{"formula": "MoO₂Br₂ adsorbed on the Mo(321) surface precovered with 12.6 × 10^14 NH/cm²", "case": "surface cell area 1.11 nm²", "xc": "rev-vdW-DF2", "remark": "it may split as it lands; a ligand has nearly left the adsorbed molecule", "net Bader charge on the adsorbate [e]": -1.16, "work function change on adsorption [eV]": 1.24, "highest harmonic wavenumber of the adsorbate [cm-1]": 899}